First-principles data

r²SCAN run on Ga₂Nb₅Sb (I4/mcm) finished: quadrupole coupling size (Sb) = 99.5 MHz, highest NQR line (Sb) = 29.8 MHz
r²SCAN run on Na₅O₆Te (C2/m) finished: electrons per atom (filled shells, Te 5s) = 0.7, band centre from the Fermi level (filled shells, Te 5s) = -8.54 eV, electrons per atom (filled shells, Te 5p) = 1.2, band centre from the Fermi level (filled shells, Te 5p) = -4.54 eV, electrons per atom (filled shells, O 2p) = 5.1, band centre from the Fermi level (filled shells, O 2p) = -1.72 eV
r²SCAN run on BaIr2Ge2 (I4/mmm) finished: colour CIELAB (L*) = 71, colour CIELAB (a*) = 7, colour CIELAB (b*) = 1, colour CIELAB (C*) = 7
r²SCAN run on LaSi₄Zr₂ (Immm) finished: mean Bader charge (La) = 1.30 e, mean Bader charge (Zr) = 1.40 e, mean Bader charge (Si) = -1.02 e